YAl3O6 [C2/m], neutral Al vacancy (6-fold site), 30-atom cell by DFT-PBE -> calculated widest gap near the Fermi level 4.532 eV, calculated gap between filled and empty levels 0.000 eV